Relaxed structures from a DFT study of Si on C's site near the interface of SiO2 on 4H-SiC(11-20)

They can include metastable forms and reference structures, such as a clean host or a free molecule. Learned potentials proposed many of the starting structures, and made any amorphous part.

A periodic cell (C79H4O57Si107, charge -2), relaxed in HSE06:
247
Lattice="10.6618 0 0 0 10.0772 0 0.455 0.5969 26.1351" pbc="T T T"
C 8.115 2.12 0.543
Si 2.811 0.151 0.626
C 2.835 2.076 0.603
C 4.558 7.082 0.649
C 6.427 9.525 0.617
Si 8.129 0.216 0.728
Si 4.581 5.194 0.732
C 10.06 7.228 0.745
Si 6.352 7.626 0.671
Si 1.033 2.639 0.777
Si 6.344 2.734 0.788
C 0.947 4.536 0.789
C 6.348 4.604 0.834
Si 9.934 5.359 0.802
C 1.086 9.518 0.751
Si 1.185 7.675 0.893
Si 0.139 0.179 2.229
Si 5.462 0.156 2.169
Si 3.708 2.674 2.197
Si 9.033 2.737 2.151
C 7.283 7.118 2.228
Si 3.732 7.72 2.248
Si 9.06 7.781 2.242
C 3.687 9.624 2.196
C 9.027 9.668 2.239
C 5.473 2.046 2.27
C 0.132 2.064 2.27
C 3.698 4.561 2.251
C 9.041 4.63 2.281
Si 1.925 5.171 2.299
Si 7.263 5.235 2.323
C 1.996 7.042 2.375
C 2.807 2.072 3.746
C 8.147 2.102 3.727
C 6.371 9.63 3.728
Si 2.816 0.179 3.754
Si 8.142 0.208 3.771
Si 1.026 2.693 3.804
Si 6.364 2.695 3.795
C 1.032 4.575 3.825
C 6.364 4.586 3.822
Si 4.592 5.213 3.793
Si 9.926 5.227 3.819
C 4.627 7.113 3.773
C 9.931 7.129 3.786
Si 1.052 7.733 3.83
Si 6.394 7.745 3.774
C 1.042 9.623 3.764
Si 0.151 0.186 5.316
Si 5.481 0.184 5.294
C 0.143 2.077 5.328
C 5.478 2.078 5.32
Si 3.7 2.701 5.303
Si 9.032 2.711 5.302
C 3.704 4.592 5.322
C 9.035 4.599 5.336
Si 7.259 5.226 5.348
C 1.939 7.117 5.348
C 7.271 7.123 5.312
Si 3.717 7.741 5.316
Si 9.042 7.752 5.327
C 3.706 9.631 5.289
C 9.031 9.643 5.303
Si 1.93 5.222 5.35
Si 2.818 0.19 6.842
C 2.812 2.085 6.833
C 8.142 2.089 6.837
C 4.604 7.124 6.842
C 1.04 9.639 6.845
C 6.372 9.638 6.831
Si 8.148 0.194 6.854
Si 1.034 2.71 6.872
Si 6.365 2.709 6.865
C 1.041 4.599 6.874
C 6.37 4.599 6.87
Si 4.596 5.23 6.868
Si 9.928 5.233 6.874
C 9.933 7.13 6.854
Si 1.049 7.75 6.88
Si 6.378 7.749 6.855
Si 0.153 0.198 8.399
Si 5.483 0.194 8.387
C 5.476 2.09 8.391
C 10.806 2.094 8.402
Si 3.698 2.715 8.385
Si 9.031 2.716 8.393
C 3.708 4.604 8.394
C 9.039 4.605 8.393
Si 1.933 5.24 8.42
Si 7.264 5.236 8.41
C 1.938 7.133 8.399
C 7.271 7.13 8.38
Si 3.714 7.751 8.392
Si 9.047 7.756 8.403
C 3.708 9.641 8.366
C 9.037 9.645 8.383
C 2.805 2.093 9.897
C 8.136 2.094 9.915
Si 6.361 2.718 9.945
C 1.048 4.614 9.946
C 6.376 4.606 9.935
Si 4.6 5.241 9.945
Si 9.936 5.243 9.936
C 4.611 7.131 9.905
C 9.943 7.136 9.92
Si 6.385 7.756 9.93
C 6.375 9.647 9.913
C 1.041 9.655 9.918
Si 2.819 10.273 9.919
Si 8.149 10.274 9.938
Si 1.032 2.728 9.958
Si 1.057 7.761 9.963
Si 3.682 2.725 11.44
C 7.298 7.141 11.441
C 3.716 9.639 11.428
C 5.457 2.1 11.471
C 10.79 2.123 11.497
Si 9.023 2.724 11.459
C 3.71 4.606 11.467
C 9.048 4.612 11.454
Si 7.271 5.249 11.477
Si 1.947 5.274 11.498
C 1.944 7.149 11.469
Si 3.716 7.745 11.462
Si 9.079 7.762 11.481
C 9.043 9.652 11.461
Si 5.482 10.28 11.467
Si 10.818 10.291 11.476
C 2.744 2.075 12.897
C 4.654 7.101 12.939
C 8.093 2.066 12.963
Si 6.344 2.724 13.027
C 6.378 4.615 13.013
Si 4.593 5.221 13.034
Si 9.969 5.28 12.979
C 9.977 7.147 12.993
Si 6.391 7.777 12.972
C 1.04 9.683 12.967
C 6.371 9.664 12.991
Si 8.162 10.241 13.035
Si 2.804 10.264 12.964
Si 1.031 2.79 13.06
C 1.103 4.68 13.052
Si 1.158 7.786 13.172
Si 3.603 2.607 14.414
Si 8.952 2.777 14.401
C 3.724 9.658 14.442
C 5.39 2.07 14.543
C 10.681 2.129 14.541
C 9.001 4.637 14.45
Si 7.278 5.355 14.495
C 7.304 7.212 14.498
Si 9.087 7.704 14.542
Si 3.732 7.754 14.46
Si 10.852 10.33 14.495
C 3.747 4.484 14.591
C 9.151 9.571 14.551
Si 5.445 10.257 14.557
Si 1.994 5.291 14.705
H 8.625 9.952 15.433
H 2.907 2.123 15.624
Si 1.751 7.355 15.581
O 4.812 7.352 15.716
O 5.514 2.703 15.844
O 0.862 4.771 15.799
O 6.265 9.534 15.788
O 1.146 10.168 15.793
O 8.378 2.342 15.895
O 6.421 5.045 15.854
Si 9.977 5.252 15.912
O 9.666 6.861 15.88
Si 6.318 7.894 15.946
O 10.892 2.423 15.966
Si 5 4.276 15.984
Si 2.659 9.561 15.99
Si 9.588 2.789 16.9
O 9.48 4.397 17.213
O 1.451 7.107 17.297
O 4.362 4.511 17.446
O 6.94 7.547 17.416
O 3.324 9.754 17.359
O 9.584 2.049 18.304
Si 1.611 7.572 18.809
Si 7.045 8.172 18.907
Si 4.504 4.113 18.991
O 8.472 8.943 19.031
O 5.697 9.055 19.088
O 4.14 2.566 19.242
O 3.177 7.819 19.216
O 0.506 8.734 19.193
O 6.046 4.297 19.431
Si 4.223 8.912 19.752
Si 9.297 2.077 19.881
O 3.554 5.011 19.919
O 1.284 6.371 19.892
Si 9.809 9.168 19.935
O 3.414 10.257 19.951
O 7.092 7.118 20.139
O 1.739 2.15 20.244
O 7.752 2.426 20.174
Si 3.282 1.698 20.278
O 9.766 0.637 20.392
O 10.123 3.163 20.74
Si 6.887 3.691 20.666
Si 2.367 5.628 20.822
Si 0.938 2.995 21.346
O 7.761 4.898 21.274
O 4.591 8.485 21.303
O 9.73 8.429 21.374
O 1.578 4.444 21.587
Si 7.152 6.363 21.56
O 3.726 1.908 21.826
O 5.908 3.254 21.854
O 3.027 6.506 22.02
O 5.669 6.296 22.218
Si 4.398 7.299 22.348
Si 5.022 2.231 22.694
O 8.097 7.03 22.698
O 0.975 2.255 22.811
Si 8.99 8.368 22.791
O 5.886 0.917 23.017
O 8.004 9.597 23.145
Si 7.189 0.664 23.934
O 4.371 7.882 23.873
O 8.073 2.026 23.967
O 10.121 8.288 23.965
O 4.569 2.896 24.087
O 10.052 3.762 24.085
Si 0.866 3.109 24.174
O 2.236 3.986 24.366
O 7.611 4.561 24.465
Si 8.653 3.3 24.774
Si 3.651 3.658 25.146
Si 3.964 8.341 25.354
Si 10.308 8.978 25.405
O 6.49 10.466 25.401
Si 7.784 5.793 25.529
O 7.463 7.412 25.485
O 0.976 9.95 25.542
O 3.874 9.979 25.487
O 9.163 10.116 25.547
O 4.32 5.089 25.559
O 0.771 2.446 25.656
O 9.391 5.65 25.704
O 2.479 7.742 25.712
H 6.033 2.893 25.756
H 1.924 5.53 26.051

A periodic cell (C79H4O57Si107, charge +1, net moment 1 μB), relaxed in HSE06:
247
Lattice="10.6618 0 0 0 10.0772 0 0.455 0.5969 26.1351" pbc="T T T"
C 8.1 2.109 0.545
Si 2.804 0.146 0.631
C 2.831 2.071 0.585
C 6.412 9.517 0.639
Si 8.113 0.207 0.741
Si 4.571 5.187 0.745
C 4.553 7.072 0.687
Si 6.342 7.617 0.683
Si 1.025 2.626 0.765
Si 6.328 2.722 0.784
C 0.933 4.522 0.786
C 6.333 4.591 0.838
Si 9.922 5.346 0.8
C 10.056 7.215 0.765
C 1.085 9.508 0.764
Si 1.181 7.663 0.904
Si 9.02 2.72 2.142
Si 5.447 0.139 2.177
Si 0.127 0.162 2.23
Si 3.697 2.657 2.188
C 7.273 7.099 2.236
Si 9.048 7.763 2.247
C 3.673 9.608 2.207
C 9.017 9.649 2.245
C 0.119 2.045 2.259
C 5.458 2.026 2.268
C 3.683 4.54 2.256
C 9.026 4.61 2.279
Si 1.911 5.15 2.293
Si 7.25 5.216 2.32
Si 3.719 7.705 2.265
C 1.987 7.019 2.384
C 2.789 2.046 3.741
C 8.13 2.076 3.722
C 6.355 9.604 3.735
Si 2.797 0.155 3.75
Si 8.125 0.184 3.763
Si 1.01 2.667 3.788
Si 6.349 2.67 3.783
C 1.014 4.548 3.82
C 6.347 4.559 3.82
Si 4.577 5.187 3.787
Si 9.91 5.201 3.808
C 4.613 7.086 3.787
C 9.916 7.101 3.791
Si 1.035 7.707 3.824
Si 6.379 7.72 3.77
C 1.027 9.596 3.768
Si 0.129 0.153 5.301
Si 5.46 0.152 5.282
C 0.123 2.042 5.318
C 5.458 2.044 5.314
Si 3.681 2.668 5.285
Si 9.013 2.678 5.283
C 3.684 4.557 5.32
C 9.015 4.564 5.329
Si 1.913 5.188 5.331
Si 7.241 5.193 5.333
C 1.923 7.082 5.345
C 7.253 7.088 5.313
Si 3.697 7.709 5.309
Si 9.021 7.719 5.311
C 3.686 9.597 5.296
C 9.011 9.609 5.301
Si 8.121 0.156 6.828
C 2.79 2.043 6.828
C 8.12 2.048 6.827
Si 1.014 2.668 6.844
Si 6.344 2.669 6.843
Si 4.577 5.188 6.847
Si 9.908 5.192 6.848
C 4.582 7.082 6.848
C 9.912 7.087 6.844
Si 6.354 7.71 6.835
C 1.017 9.597 6.843
C 6.347 9.598 6.83
Si 2.794 10.227 6.83
C 1.019 4.556 6.863
C 6.349 4.557 6.862
Si 1.024 7.71 6.851
C 5.452 2.042 8.383
C 10.782 2.045 8.385
Si 3.677 2.664 8.359
Si 9.007 2.67 8.362
C 3.686 4.553 8.385
C 9.016 4.557 8.378
Si 1.914 5.187 8.383
Si 7.242 5.188 8.381
C 1.916 7.081 8.379
C 7.242 7.083 8.374
Si 3.688 7.704 8.372
Si 9.016 7.71 8.361
C 3.68 9.592 8.377
C 9.009 9.598 8.369
Si 5.453 10.226 8.363
Si 10.785 10.23 8.369
C 2.784 2.035 9.894
C 8.109 2.042 9.902
Si 1.011 2.67 9.912
Si 6.337 2.663 9.915
C 1.027 4.556 9.925
C 6.353 4.551 9.921
Si 4.581 5.181 9.911
Si 9.912 5.186 9.894
C 4.574 7.074 9.912
C 9.915 7.08 9.891
Si 1.024 7.707 9.886
Si 6.344 7.705 9.894
C 1.011 9.597 9.916
C 6.337 9.594 9.908
Si 2.789 10.218 9.909
Si 8.111 10.228 9.892
Si 3.669 2.651 11.416
Si 8.993 2.666 11.427
C 9.027 4.549 11.428
Si 1.931 5.182 11.446
Si 7.251 5.18 11.438
C 1.919 7.079 11.424
C 7.251 7.075 11.417
Si 3.699 7.687 11.448
Si 9.003 7.711 11.392
C 8.999 9.598 11.427
Si 5.447 10.224 11.442
Si 10.765 10.254 11.427
C 5.443 2.04 11.469
C 10.759 2.057 11.457
C 3.697 4.542 11.456
C 3.68 9.569 11.465
Si 0.924 7.78 12.832
C 2.735 1.987 12.896
Si 9.936 5.196 12.927
C 9.879 7.078 12.912
Si 6.406 7.711 12.946
C 8.088 2.02 12.971
Si 1.005 2.662 12.988
Si 6.339 2.658 13.009
C 1.07 4.545 12.999
C 6.388 4.546 13.004
Si 4.611 5.124 12.993
C 4.655 7.017 12.95
C 0.974 9.643 12.985
C 6.327 9.595 12.973
Si 2.766 10.189 12.985
Si 8.106 10.2 12.966
Si 3.607 2.501 14.406
Si 8.969 2.726 14.412
C 5.397 1.99 14.55
C 10.707 2.075 14.52
C 9.039 4.6 14.451
Si 2.033 4.999 14.541
Si 7.291 5.283 14.48
C 7.294 7.144 14.503
Si 4.032 7.67 14.53
Si 9.047 7.676 14.473
C 3.728 9.531 14.549
C 9.028 9.529 14.458
Si 10.694 10.278 14.497
C 3.779 4.379 14.56
Si 5.511 10.193 14.559
Si 1.866 7.229 14.777
H 8.516 9.888 15.358
H 2.904 2.053 15.619
O 5.52 2.621 15.847
O 0.997 5.041 15.818
O 6.441 4.963 15.834
O 9.784 6.906 15.778
O 6.287 9.481 15.817
O 8.488 2.317 15.943
O 0.354 2.52 15.884
Si 10.022 5.285 15.878
O 4.896 7.29 15.866
O 3.186 9.726 15.883
Si 5.023 4.198 15.986
Si 6.434 7.849 16.021
O 0.599 9.891 15.985
Si 1.814 8.89 16.272
Si 9.724 2.796 16.907
O 9.618 4.418 17.188
O 4.358 4.554 17.39
O 7.11 7.554 17.457
O 1.648 8.053 17.606
O 9.789 2.056 18.305
Si 4.518 4.337 18.982
Si 7.261 8.167 18.972
O 8.685 8.948 19.037
Si 1.742 8.011 19.215
O 5.911 9.046 19.175
O 4.016 2.87 19.328
O 6.066 4.465 19.389
O 3.333 8.124 19.442
O 0.689 9.148 19.653
O 3.853 10.509 19.701
O 3.639 5.402 19.776
Si 9.336 2.213 19.858
O 7.788 2.608 19.948
O 1.354 6.625 19.95
Si 4.508 9.087 19.972
Si 9.821 9.346 20.144
O 7.294 7.119 20.183
Si 3.339 1.802 20.3
O 1.745 2.026 20.264
O 9.585 0.797 20.549
Si 6.882 3.761 20.6
O 10.213 3.301 20.654
Si 2.457 5.779 20.804
Si 1.007 3.039 21.292
O 7.771 4.881 21.325
O 1.767 4.458 21.394
O 9.672 8.501 21.484
O 4.729 8.704 21.519
Si 7.225 6.362 21.612
O 5.878 3.203 21.706
O 3.72 1.872 21.859
O 3.086 6.649 22.016
O 5.697 6.36 22.152
Si 4.474 7.383 22.423
Si 5.037 2.26 22.689
O 0.989 2.359 22.765
O 8.137 6.982 22.784
Si 8.958 8.362 22.909
O 5.892 0.958 23.042
O 7.929 9.549 23.227
Si 7.174 0.678 23.981
O 8.09 2.017 23.968
O 4.595 3.002 24.037
O 4.446 7.855 23.958
O 10.128 8.275 24.019
O 10.039 3.778 24.083
Si 0.858 3.146 24.17
O 2.233 4.016 24.352
O 7.592 4.549 24.47
Si 8.649 3.299 24.781
Si 3.648 3.683 25.135
Si 3.968 8.335 25.41
Si 10.304 8.978 25.45
O 6.469 10.5 25.44
Si 7.766 5.784 25.533
O 7.443 7.404 25.493
O 3.874 9.971 25.5
O 0.773 2.444 25.631
O 4.302 5.111 25.567
O 0.97 9.946 25.561
O 9.15 10.108 25.564
O 9.373 5.646 25.706
O 2.477 7.734 25.723
H 6.009 2.89 25.755
H 1.911 5.523 26.052

A periodic cell (C80H4O57Si106), relaxed in r2SCAN:
247
Lattice="10.6618 0 0 0 10.0772 0 0.455 0.5969 26.1351" pbc="T T T"
C 8.123 2.11 0.523
Si 2.814 0.143 0.598
C 2.838 2.073 0.586
C 4.547 7.075 0.616
Si 6.345 7.619 0.646
C 6.434 9.511 0.589
Si 8.133 0.204 0.695
Si 4.583 5.187 0.718
C 10.048 7.22 0.728
C 1.09 9.51 0.744
Si 1.034 2.631 0.756
Si 6.347 2.719 0.773
C 0.943 4.529 0.787
C 6.349 4.592 0.823
Si 9.93 5.351 0.792
Si 1.174 7.667 0.881
Si 5.456 0.152 2.15
Si 9.032 2.731 2.141
Si 0.133 0.172 2.222
Si 3.707 2.671 2.188
C 3.692 4.558 2.249
C 7.265 7.111 2.226
Si 3.72 7.715 2.232
Si 9.046 7.774 2.23
C 3.68 9.618 2.188
C 9.018 9.662 2.229
C 5.473 2.042 2.267
C 0.132 2.058 2.26
C 9.035 4.625 2.283
Si 1.917 5.166 2.298
Si 7.254 5.227 2.317
C 1.98 7.039 2.378
C 8.142 2.097 3.734
C 6.359 9.625 3.731
Si 2.808 0.174 3.75
Si 8.133 0.203 3.765
C 2.803 2.068 3.752
Si 1.019 2.688 3.801
Si 6.357 2.69 3.794
C 1.022 4.572 3.838
C 6.353 4.582 3.831
Si 4.579 5.209 3.796
Si 9.912 5.223 3.823
C 4.606 7.11 3.783
C 9.912 7.126 3.798
Si 1.037 7.728 3.838
Si 6.378 7.74 3.774
C 1.031 9.619 3.776
Si 0.137 0.182 5.326
Si 5.468 0.181 5.299
C 0.134 2.075 5.344
C 5.469 2.075 5.335
Si 3.688 2.698 5.309
Si 9.02 2.708 5.31
C 3.689 4.59 5.344
C 7.246 7.121 5.337
Si 3.696 7.738 5.33
Si 9.021 7.749 5.339
C 3.69 9.628 5.31
C 9.014 9.641 5.322
C 9.02 4.597 5.358
Si 1.912 5.218 5.365
Si 7.24 5.223 5.358
C 1.915 7.115 5.383
Si 2.8 0.187 6.86
Si 8.129 0.193 6.869
C 2.798 2.084 6.86
C 8.129 2.088 6.864
Si 1.018 2.707 6.888
Si 6.349 2.707 6.878
C 1.021 4.598 6.911
C 6.35 4.598 6.899
Si 4.573 5.227 6.889
Si 9.905 5.231 6.896
C 4.573 7.123 6.887
C 9.905 7.129 6.895
Si 1.023 7.748 6.916
Si 6.353 7.748 6.877
C 1.02 9.637 6.883
C 6.351 9.637 6.86
Si 5.46 0.194 8.409
Si 10.79 0.197 8.428
C 5.457 2.09 8.424
C 10.788 2.094 8.44
Si 3.678 2.713 8.405
Si 9.01 2.716 8.416
C 3.683 4.604 8.438
C 9.015 4.607 8.436
Si 7.236 5.235 8.437
C 7.234 7.132 8.432
Si 3.684 7.751 8.435
Si 9.014 7.756 8.437
C 3.682 9.64 8.412
C 9.011 9.646 8.426
Si 1.905 5.235 8.455
C 1.903 7.132 8.478
C 2.782 2.095 9.941
C 8.114 2.097 9.96
Si 1.006 2.725 9.989
Si 6.336 2.719 9.97
C 1.019 4.617 10.008
C 6.347 4.609 9.983
Si 4.57 5.239 9.985
Si 9.9 5.242 9.977
C 4.565 7.132 9.988
C 9.898 7.139 9.994
Si 1.012 7.765 10.029
Si 6.346 7.759 9.973
C 6.343 9.649 9.963
C 1.009 9.654 9.983
Si 2.792 10.274 9.954
Si 8.12 10.278 9.97
C 5.431 2.105 11.517
Si 3.658 2.725 11.47
Si 8.99 2.726 11.5
C 3.68 4.612 11.535
C 9.015 4.619 11.517
Si 7.23 5.247 11.523
C 7.233 7.143 11.523
Si 3.677 7.755 11.539
Si 9.019 7.772 11.538
C 3.681 9.641 11.495
C 9.001 9.657 11.527
Si 5.453 10.287 11.506
Si 10.778 10.286 11.525
C 10.762 2.116 11.552
Si 1.913 5.258 11.559
C 1.899 7.152 11.62
C 2.712 2.07 12.944
C 8.062 2.084 13.024
Si 9.922 5.277 13.043
Si 2.766 10.263 13.008
Si 6.313 2.733 13.067
Si 0.993 2.786 13.096
C 6.339 4.626 13.081
C 1.066 4.678 13.131
Si 4.552 5.222 13.104
C 4.541 7.126 13.095
C 9.911 7.158 13.099
Si 6.334 7.783 13.05
C 0.999 9.662 13.064
C 6.322 9.669 13.055
Si 8.118 10.261 13.091
Si 1.008 7.795 13.218
Si 3.578 2.626 14.429
Si 8.926 2.799 14.457
C 8.989 4.665 14.533
C 5.345 2.067 14.582
C 10.662 2.143 14.587
Si 7.248 5.355 14.563
C 7.237 7.216 14.577
Si 9.006 7.737 14.641
C 9.095 9.598 14.631
C 3.655 9.665 14.556
Si 5.43 10.262 14.62
Si 10.79 10.346 14.572
C 3.696 4.486 14.689
Si 1.963 5.279 14.748
Si 3.759 7.808 14.671
C 2.057 7.157 14.992
H 8.57 9.995 15.51
H 2.849 2.039 15.626
O 1.124 10.071 15.841
O 8.364 2.37 15.947
O 5.478 2.682 15.902
O 0.887 5 15.928
O 6.386 5.043 15.915
O 4.746 7.388 15.913
O 6.223 9.534 15.858
O 10.907 2.511 16.009
Si 9.952 5.325 15.999
O 9.666 6.936 15.951
Si 4.983 4.254 16.071
Si 6.298 7.894 16.05
Si 2.72 10.202 16.061
O 1.805 7.518 16.543
Si 9.57 2.826 16.961
O 9.484 4.435 17.281
O 3.419 10.398 17.39
O 4.362 4.467 17.524
O 6.964 7.496 17.457
Si 1.842 7.582 18.245
O 9.523 2.016 18.306
O 3.361 7.974 18.725
O 0.596 8.536 18.848
Si 7.106 8.167 18.939
Si 4.662 3.989 19.038
O 8.579 8.852 18.974
O 5.805 9.146 19.036
O 1.663 6.235 19.198
O 4.279 2.449 19.271
O 6.237 4.116 19.352
Si 4.3 8.935 19.644
Si 9.989 9.025 19.784
Si 9.355 1.938 19.907
O 3.802 4.926 20.009
O 3.363 10.179 19.966
O 7.081 7.09 20.136
O 10.005 0.508 20.238
O 1.824 2.215 20.167
Si 3.322 1.642 20.28
O 7.823 2.24 20.331
Si 2.454 5.65 20.518
O 10.145 3.088 20.696
Si 6.975 3.575 20.7
O 4.658 8.4 21.143
Si 0.989 3.077 21.239
O 1.485 4.604 21.274
O 7.774 4.851 21.287
O 9.888 8.321 21.259
Si 7.146 6.319 21.563
O 2.959 6.617 21.736
O 3.739 1.825 21.834
O 5.895 3.221 21.827
O 5.649 6.268 22.212
Si 4.363 7.277 22.244
O 8.133 7.041 22.63
Si 5.041 2.176 22.689
O 1.075 2.397 22.722
Si 9.084 8.349 22.68
O 5.933 0.868 22.97
O 8.119 9.618 23.011
O 4.263 7.872 23.771
Si 7.256 0.622 23.872
O 8.098 2.016 23.928
O 10.167 8.278 23.906
O 10.06 3.772 24.04
O 4.577 2.85 24.078
Si 0.894 3.163 24.131
O 2.267 4.04 24.334
O 7.609 4.554 24.436
Si 8.665 3.296 24.739
Si 3.668 3.652 25.122
Si 3.942 8.324 25.294
O 6.515 10.41 25.331
Si 10.313 8.96 25.362
O 4.346 5.08 25.535
Si 7.782 5.783 25.509
O 7.466 7.406 25.46
O 0.973 9.946 25.517
O 3.872 9.966 25.454
O 9.16 10.096 25.507
O 0.796 2.461 25.602
O 9.39 5.632 25.692
O 2.465 7.725 25.699
H 6.036 2.855 25.751
H 1.927 5.527 26.055
